Formula; Space group; System; observed; Theory; Remark; Result
PdCu2O4; C2/c; neutral Cu vacancy (site 1 of 2), 28-atom cell; -; PBEsol; doubtful: the moment doesn't fit the electron count, so bands are partly filled on this k-mesh; "net μ_spin per cell 0.862 Bohr magnetons; largest atomic spin magnetic moment 0.096 Bohr magnetons"
Heusler LiAg₂In; -; neutral V(Li), supercell of 32 atoms; -; r2SCAN; -; "avg. 1NN radial relaxation around the defect (+ outward, − inward) -0.045 Å; maximum host-atom displacement 0.045 Å"
monoclinic HfVSe₄; P2/m, #10; -; -; PBE+D3(BJ); -; net magnetization 0.19 μB per atom
Al4BAs5; Cm; Zn substituting for Al (site 3 of 4), 1 in 12; -; r2SCAN; -; "calculated max. energy gap near E_F 0.372 eV; calculated E_LUMO − E_HOMO 0.000 eV"
zinc-blende InP; F-43m; (110) surface, 8.4 Å film; surface energy 0.86 J/m² (single crystal, (110) face, indentation bend fracture); PET-OMat-S (machine-learned potential); -; surface energy 0.58 J/m^2
trigonal Rb₂LiAu₃; P3̄m1, #164; -; -; r²SCAN+SOC; doubtful: the gap is so narrow that the bands may be inverted; directionally averaged hole effective mass (harmonic mean) 0.679 m_e
tetragonal PbSnSe₂(100); P4/nmm, #129; film 6.5 angstroms in thickness; -; LDA; -; IP 4.81 eV
trigonal CdZnS₂; P3m1, #156; neutral Cd(Zn), 36 atoms per supercell, pure elements as reference; -; SevenNet-l3i5 (machine-learned potential); -; formation energy 0.22 eV
trigonal GeSi₁₅; P3m1, #156; neutral Siᵢ, Ge-rich case, periodic cell with 48 atoms; -; revPBE; doubtful: it includes the strain energy of another functional's geometry; formation energy 3.77 eV
KAlF4; I-4m2; (100) surface, 7.3 Å film; -; r²SCAN+rVV10; -; IP 9.57 eV
trigonal Ir₂ZnSi₂; P3̄m1, #164; Ge(Si), 16.7% Ge-doped; -; PBE; -; "lattice parameter a 4.081 Å; c 5.304 Å; average bond length at the dopant site (4 nearest neighbors) 2.534 Å; volume change per atom 0.419 %"
WNbSe2Te2; P3m1; Bi substituting for Nb, 1 in 4; -; optB88-vdW; -; DOS within ~0.4 eV of E_F 0.371 states/eV per atom
zinc-blende SiGe(110); -; film thickness: 7.9 Å, termination: H; -; HSE06; -; calculated smallest direct gap 1.924 eV
rhombohedral Ni₃TeP₃Cl₃; R3, #146; atomically thin sheet, 2 monolayers; -; PBE+D3(BJ); -; energy of cleavage 0.54 J/m^2
C; R-3; (10-11) surface, 4.0 Å film, hydrogen-capped; bulk C (diamond, Fd-3m): band gap 5.5 eV (300 K); non-SCC DFTB+LJ (tight binding); -; calculated band-gap energy 7.85 eV
Na3As; P63/mmc; neutral H interstitial, 24-atom cell, Na-rich; -; PBEsol; -; formation energy 0.93 eV